First-principles data

At the r2SCAN level, the 193Ir Mössbauer spectrum of Mn₆RuIr [P4/m] shows an Ir isomer shift relative to Ir metal of 0.86 mm/s.
At the r2SCAN level, C36 Laves phase TiCr₂ shows a color coordinate L* of 83, a color coordinate a* of 1, a colour coordinate b* of 3 and a CIELAB chroma of 3.
At the r2SCAN level, RuRhGaGe [F-43m] shows a real part of the dielectric constant at a wavelength of 633 nm of 4.4 and an imaginary part of the dielectric constant at a wavelength of 633 nm of 19.
At the r2SCAN level, SrRhZn3 [P4/nmm] (remark: metallic, and in good metals electrons carry most of the heat) shows a B/G ratio of 2.76, a longitudinal sound velocity of 3.85 km s⁻¹, a transverse wave speed cT of 1.90 km s⁻¹, an average sound speed v_avg of 2.14 km s⁻¹, a TD of 232 K and a κ_min of 0.57 W/m·K.
At the r2SCAN level, Hf₂Ni₃Zn₂ [R-3m] shows an average Bader volume of Hf of 13.8 Å^3, an average Bader volume of Ni of 15.2 Å^3 and an average Bader volume of Zn of 15.3 Å^3.
At the r2SCAN level, Sr2Pt3O8 [C2/m] shows an elastic constant C11 of 160 GPa, an elastic constant C12 of 79.9 GPa, an elastic constant C13 of 93.3 GPa, an elastic constant C22 of 219 GPa, an elastic constant C23 of 108 GPa and an elastic constant C33 of 206 GPa.
At the r2SCAN level, Sr₃Y₂BiCu₃FeO₁₂ [Amm2] shows a mean combined spin moment of each Fe atom and the polarization it induces of 4.61 Bohr magnetons.
At the r2SCAN level, YNiAs₂ [P4/nmm] shows an average Bader volume of Y of 14.9 Å^3, an average Bader volume of Ni of 12.5 Å^3 and an average Bader volume of As of 22.8 Å^3.
At the r2SCAN level, hillite (Ca₂Zn(PO₄)₂·2H₂O) shows a formation energy of -2.3 eV/atom.
According to GW (G₀W₀@r2SCAN), dipotassium pentafluoroaluminate [P4/mmm] has a computed band gap Eg of 11.6 eV.
At the r2SCAN level, Mg₂Pd₅As₂ [P4/mmm] shows a reflectance at a wavelength of 450 nm of 55 %, a reflectance at a wavelength of 550 nm of 60 %, a reflectance at a wavelength of 633 nm of 67 % and a reflectance at a wavelength of 650 nm of 67 %.
At the r2SCAN level, Ni3Ir8 [C2/m] (remark: metallic, and in good metals electrons carry most of the heat) shows a B/G ratio of 1.91, a longitudinal sound velocity of 5.34 km s⁻¹, a transverse wave speed cT of 2.96 km s⁻¹, an average sound speed v_avg of 3.30 km s⁻¹, a TD of 415 K and a κ_min of 1.1 W/m·K.
At the r2SCAN level, La₂AgGa₂ [C2/m] shows an average Bader volume of La of 25.2 Å^3, an average Bader volume of Ag of 24.8 Å^3 and an average Bader volume of Ga of 26.2 Å^3.
According to r2SCAN, NbNi₁₂Ge₃ [P4/mmm] has an ε″ (interband, 0.5 eV) of 34, an ε″ (interband, 0.75 eV) of 57, an ε″ (interband, 1 eV) of 61, an ε″ (interband, 1.25 eV) of 61, an ε″ (interband, 1.5 eV) of 54 and an ε″ (interband, 2 eV) of 26.
According to r2SCAN+rVV10, Ba₆AsTe₂Cl₃ [C2/m] has a first-neighbor distance r(Ba–As) of 3.21 angstrom, a first-neighbor distance r(Ba–Cl) of 3.24 angstrom and a first-neighbor distance r(Ba–Te) of 3.39 angstrom.
At the r2SCAN level, La₅N₄F [Immm] shows a real part of the dielectric constant at a wavelength of 633 nm of 2.1 and an imaginary part of the dielectric constant at a wavelength of 633 nm of 0.90.
At the r2SCAN level, K₃NpMo₂O₁₀ [P-1] shows a first-neighbor distance r(Mo–O) of 1.74 angstrom, a first-neighbor distance r(Np–O) of 1.84 angstrom and a first-neighbor distance r(K–O) of 2.63 angstrom.
At the r2SCAN+U level, BaFeNpO₅ [C2/c] shows an average electron effective mass of 2.30 m₀.
According to r2SCAN, LaSiO₃F [P-62c] has an average Bader volume of La of 17.3 Å^3, an average Bader volume of Si of 2.8 Å^3, an average Bader volume of O of 15.2 Å^3 and an average Bader volume of F of 13.1 Å^3.
According to r2SCAN+rVV10, BaSb₂Te₄ [Cmcm] has a Ba 5p orbital occupancy per atom of 6.0, a DOS-weighted average of E − E_VBM over occupied Ba 5p states of -13.45 eV, a Sb 5s orbital occupancy per atom of 1.9, a DOS-weighted average of E − E_VBM over occupied Sb 5s states of -8.86 eV, a Sb 5p orbital occupancy per atom of 2.7 and a Te 5s orbital occupancy per atom of 1.9.
According to r2SCAN, Hf₃Ni₅ [Cmcm] has a N(EF) including spin-orbit coupling of 0.63 per eV per atom and a cohesive energy with SOC of 5.58 eV/atom.
At the r2SCAN level, Au₇Sb [C2/m] shows a ρ of 16.8 g cm⁻³.
According to r2SCAN+U shifted to the HSE06 gap, Li₃Sr₂MoO₆ [C2/m] has a n(589 nm) at 33° from c of 2.00, a refractive index at 589 nm in a direction 56° from the a axis of 2.04 and a RI at 589 nm (vibration direction 28° from b) of 2.07.
At the r2SCAN level, Ni₉InAl₂ [P4/mmm] shows a magnetic moment per atom of 0.2 μB/atom.
At the r2SCAN level, HfTi₂Se [Cmcm] shows a mean Bader effective charge QB of Hf of 0.65 e, a mean Bader effective charge QB of Ti of 0.56 e and a mean Bader effective charge QB of Se of -1.77 e.
At the r2SCAN+rVV10 level, Cu2ScTe3 [C2/m] shows a modulus of rigidity of 20.6 GPa, a Young's modulus (Y) of 53.5 GPa, a ν of 0.30, a ρ of 6.24 g cm⁻³, a bulk modulus (K) of 43.2 GPa and an elastic anisotropy index Aᵁ of 0.23.
According to r2SCAN+U shifted to the HSE06 gap, NiMn₂(PO₄)₃ [C2] has a long-wavelength limit of the optical refractive index n∞ of 2.00, a clamped-ion dielectric permittivity ε(∞) of 3.99, a 589 nm refractive index of 2.29, a long-wavelength birefringence of 0.104, a birefringence Δn at 589 nm of 0.390 and a lowest photon energy with direct absorption coefficient α_dir ≥ 1 μm⁻¹ of 2.30 eV.
According to r2SCAN+rVV10, C12H8Br2S [Pc] has a formation energy of 0.1 eV/atom.
According to r2SCAN, Ti₈NiZn₃ [P4/mmm] has an average volume per atom of 16 Å³ per atom.
At the r2SCAN+rVV10 level, C₁₃H₈AgF₃N₄O₃S₂ [P-1] shows an elastic constant C11 of 86.4 GPa, an elastic constant C12 of 28.0 GPa, an elastic constant C13 of 32.3 GPa, an elastic constant C22 of 21.4 GPa, an elastic constant C23 of 16.0 GPa and an elastic constant C33 of 37.8 GPa.
According to r2SCAN+rVV10, Tl5CeSe4 [C2/m] has a computed band gap Eg of 0.0 eV.
At the r2SCAN level, Rh₂IrAl [I4/mmm] shows an average volume per atom of 14 Å³ per atom.